Computed values

At the PBEsol level, RuBe$_{2}$Al (No. 225) shows a volume of 10.7 Å³/atom.